| formula | space group | case | functional | remark | result |
|---|---|---|---|---|---|
| reactant complex (RC) of the oxidative addition Rh(CH₂CHCH₂)(CO)(g) + NH₃(g) → RhH(CH₂CHCH₂)(NH₂)(CO)(g) | - | calculated as a singlet | PW6B95-D3(BJ)//ωB97X-D3(BJ) | not checked against measurements | enthalpy relative to the separated reactants at 298 K -108.8 kJ/mol |
| Mo(CH2CHCHCH2)(CH2CHCCH2) adsorbed on Mo(110) | - | - | RPBE//rev-vdW-DF2 | the same calculation in rev-vdW-DF2 missed its lab check | reaction energy of formation from solid molybdenum, gaseous CH₄ and gaseous H₂ 8.67 eV |
| Cu2Al3 | P-3m1 | Al vacancy, the 1a Al site | r2SCAN + defect scattering theory | not checked against measurements | direction-averaged residual resistivity per atomic percent in the dilute limit 12.6 μΩ cm per at.%; a-axis residual resistivity per atomic percent in the dilute limit 10.8 μΩ cm per at.%; c-axis residual resistivity per atomic percent in the dilute limit 16.1 μΩ cm per at.% |
| the gas-phase dissociative electron attachment e⁻ + AlCpH2 → AlCpH⁻ (rearranged) + H | - | - | PBE0-D3(BJ)//ωB97X-D3(BJ) | not checked against measurements | thermochemical onset at 0 K 2.13 eV |
| zinc blende GaAs | F-43m | interstitial tin diffusion, path: the lowest for long-range travel, charge +2 | HSE06 | - | diffusion barrier 1.27 eV |
| β-Si3N4 | P63/m | Sb on Si's site, charge 0, spin 1/2, about Cs symmetry, nucleus: Si with 4 N at 1.70 to 1.73 Å, 3.23 Å from the atom with the most spin | HSE06 | this charge is never the stable one; the isotropic part lacks core polarization | ²⁹Si Fermi contact term -10.0 MHz; ²⁹Si anisotropic hyperfine parameter b (with A∥ = a + 2b) -1.11 MHz |
| low-density non-crystalline InGaZnO₄ (mass density 5.53 g/cm³) | - | O atom (bonded to 3 Ga; 3.03 Å from the defect) at interstitial H (charge -1; as a hydroxyl; nearest metals Ga at 2.4 Å, Zn at 2.5 Å, Zn at 2.5 Å, Zn at 2.9 Å and Ga at 3.1 Å) | r²SCAN | not checked against measurements; a learned potential made the glass; it may ionize in a larger cell; metals trap two of the electrons, and in HSE06 such forms are almost never as stable as charge +1; includes a lasting rearrangement of the glass; without the cell's charged background, about 0.2 eV higher per unit of positive charge; with the core hole its sign may differ | ΔE_B(O 1s, initial state) with respect to the pristine-film O average -0.15 eV; initial-state O 1s core-level binding energy shift relative to the same atom in the defect-free structure -0.30 eV |
| cubic BAs | F-43m | interstitial Al, charge +1 | PBEsol | rough, as its electronic state depends on the k-points; the force constants are rough | k_stretch(Al–B) for the 4 nearest B atoms 6.7 eV/Å²; k_stretch(Al–As) for the 6 nearest As atoms 5.6 eV/Å² |